With r²SCAN, we obtain for ferroelectric orthorhombic zirconium oxide a dν/dP of the highest-wavenumber mode of 3.2 cm-1/GPa, a Grüneisen constant of the highest-frequency vibration of 0.91, a lowest mode Grüneisen constant from 50 cm-1 upwards of 0.32 and a B of 205 GPa. In experiments on ZrO2 (phase not stated), the bulk modulus is 212 GPa.

With HSE06 + SOC, we obtain for p-type carriers in monoclinic antimony(III) sulfide (Sb<sub>2</sub>S<sub>3</sub>) in C2/m a 600 K Seebeck coefficient when doped to 1e+18 carriers per cubic centimeter of 628 uV/K, a 600 K Seebeck coefficient when doped to 1e+19 carriers per cubic centimeter of 431 uV/K, a 600 K Seebeck coefficient when doped to 1e+20 carriers per cubic centimeter of 240 uV/K and a 600 K Seebeck coefficient when doped to 1e+21 carriers per cubic centimeter of 94 uV/K.

Calculations on monoclinic CsCr<sub>5</sub>S<sub>8</sub> in C2/m with HSE06 yield an optical permittivity ε<sub>opt</sub> of 7.68, a refraction index of 2.77, a birefringence magnitude of 0.322, a R (below E<sub>g</sub>) of 0.221 and an electronic polarizability α<sub>e</sub> of 44.5 Å³ per formula unit.

With r²SCAN, we obtain for rhombohedral Cu<sub>3</sub>TaTeS<sub>3</sub> in R3m a wavenumber of the most intense Raman band of 417 1/cm, a percentage share of the strongest Raman line in the spectrum's area of 20, a Raman efficiency (strongest line) of 1000 ×10⁻⁹ per cm per sr, a sum of the scattering efficiencies of all Raman lines of 5000 ×10⁻⁹ per cm per sr and a mean ε<sub>∞</sub> of 6.53.

With r2SCAN + SOC, we obtain for orthorhombic SrGa<sub>2</sub>Te<sub>4</sub> in Cccm (remark: The undoped crystal's own electrons and holes change the coefficient by 10 μV/K or more up to 10¹⁸ per cm³ at 600 K and up to 10¹⁹ at 900 K, and the second set's often at heavier doping and lower temperature too. Those values, of which some even have their sign reversed, hang on the gap, and on giving electrons and holes the same relaxation time. r2SCAN usually makes a gap too narrow. HSE06 gives these bands a gap of 0.85 eV) an intrinsic thermopower at 300 K with a scattering rate proportional to the density of states of -831 uV/K, an intrinsic thermopower at 600 K with a scattering rate proportional to the density of states of -461 uV/K and an intrinsic thermopower at 900 K with a scattering rate proportional to the density of states of -322 uV/K.

Calculations on monoclinic ErS<sub>2</sub> in P2<sub>1</sub>/c with r²SCAN yield a per-axis rms displacement of Er atoms from equilibrium at 298 K of 0.082 Å and a per-axis rms displacement of S atoms from equilibrium at 298 K of 0.084 Å.

Calculations on Ba2ZrTiO6 in Fm-3m with r²SCAN yield a per-axis rms displacement of Ba atoms from equilibrium at 298 K of 0.075 Å, a per-axis rms displacement of Zr atoms from equilibrium at 298 K of 0.058 Å, a per-axis rms displacement of Ti atoms from equilibrium at 298 K of 0.066 Å and a per-axis rms displacement of O atoms from equilibrium at 298 K of 0.082 Å.

With r2SCAN+U + SOC, we obtain for electrons in Ca3CoScO6 in R-3c (remark: The electrons are so heavy that they may hop rather than move in bands, which the calculation assumes) a largest ratio of power factor to scattering time at 300 K of 20 ×10¹⁰ W/(m K² s), a largest ratio of power factor to scattering time at 600 K of 21 ×10¹⁰ W/(m K² s) and a largest ratio of power factor to scattering time at 900 K of 18 ×10¹⁰ W/(m K² s).

With r2SCAN+rVV10, we obtain for Mg2In2Se4S in P-3m1 (at 300 K) a median mean free path of heat-carrying phonons of 25 nm, a κ-weighted median phonon speed of 1.8 km s⁻¹ and a median lifetime of heat-carrying phonons of 14 ps.

With r2SCAN+rVV10, we obtain for monoclinic BaSn<sub>2</sub>S<sub>3</sub> in P2<sub>1</sub>/m (at 300 K) a lattice thermal conductivity along the a axis of 0.99 W m⁻¹ K⁻¹, a lattice thermal conductivity along the b axis of 0.92 W m⁻¹ K⁻¹ and a LTC along the c-axis of 0.91 W m⁻¹ K⁻¹.

With r2SCAN+U, we obtain for rhombohedral ordered Hf<sub>0.5</sub>Ti<sub>0.5</sub>F<sub>3</sub> in R-3m an average volume per atom of 17.6 Å³/atom.

With HSE06 + SOC, we obtain for p-type carriers in monoclinic ordered AgAlTe<sub>1.5</sub>Se<sub>0.5</sub> in C2 a 300 K Seebeck coefficient when doped to 1e+18 carriers per cubic centimeter of 410 uV/K, a 300 K Seebeck coefficient when doped to 1e+19 carriers per cubic centimeter of 226 uV/K, a 300 K Seebeck coefficient when doped to 1e+20 carriers per cubic centimeter of 109 uV/K and a 300 K Seebeck coefficient when doped to 1e+21 carriers per cubic centimeter of 52 uV/K.

Calculations on rhombohedral rhenium(III) bromide (ReBr<sub>3</sub>) in R-3m with HSE06 yield an optical permittivity ε<sub>opt</sub> of 4.81, a refraction index of 2.19, a birefringence magnitude of 0.177, a R (below E<sub>g</sub>) of 0.140 and an electronic polarizability α<sub>e</sub> of 15.9 Å³ per formula unit.

With r2SCAN+rVV10, we obtain for Pt2SnO6 in C2/m (at 600 K) a κ<sub>L</sub> of 26 W m⁻¹ K⁻¹, an isotopically pure lattice thermal conductivity of 26 W m⁻¹ K⁻¹, a polycrystalline lattice thermal conductivity (100 nm grain size) of 17 W m⁻¹ K⁻¹, a phonon thermal diffusivity D<sub>ph</sub> of 8.3 mm²/s, an isochoric heat capacity Cv of 3.14 MJ/(m³ K) and a heat-capacity-weighted anharmonic phonon linewidth as a percentage of frequency of 1.1.

Calculations on tetragonal RbInTe<sub>2</sub> in I4/mcm with r2SCAN+rVV10 yield a maximum phonon frequency of 190 1/cm, a first moment of the normalized phonon density of states of 93 1/cm, a first-moment Debye temperature of 179 K, a widest gap in the phonon density of states of 8 1/cm, a ZPVE of 17.3 meV/atom and a constant-volume specific heat capacity at 298 K of 0.215 J/(g K).

Calculations on rhombohedral Ni<sub>3</sub>In<sub>2</sub>S<sub>2</sub> in R-3m with r²SCAN yield a plasma frequency along the a axis of 3.6 eV and a plasma frequency ω<sub>p</sub> along c of 2.4 eV.